Task: estimate the rev-vdW-DF2 result for a neutral Te-on-Se antisite defect (site 1 of 3) in ordered Sb2S0.5Se1.5Te (space group #1) (30-atom cell).
Answer: average outward displacement of the defect's nearest neighbors 0.061 Å and maximum host-atom displacement 0.068 Å

Q: What does DFT-PBE give for a neutral Mg-on-Zn antisite defect in ordered Mg0.5Cd0.25Zn0.25O (space group #6) (32-atom cell)?
A: The average outward displacement of the defect's nearest neighbors is -0.020 Å and the maximum host-atom displacement is 0.035 Å.

Q: What does rev-vdW-DF2 give for a neutral Nb-on-Fe antisite defect in iron niobium selenide (FeNbSe4) (space group #187) (24-atom cell)?
A: The average outward displacement of the defect's nearest neighbors is 0.151 Å and the maximum host-atom displacement is 0.153 Å.

Task: estimate the DFT-PBE result for a neutral Ni-on-Co antisite defect in nickel cobalt silicide (NiCoSi4) (space group #166) (24-atom cell).
Answer: average outward displacement of the defect's nearest neighbors 0.028 Å and maximum host-atom displacement 0.028 Å